Calculated properties

## Cu5Ni2O8 (Immm)
DFT-r2SCAN results
largest atomic moment: 0.67 μB
magnetisation: 0.06 T
size of the spin polarisation at Fermi level: 70 %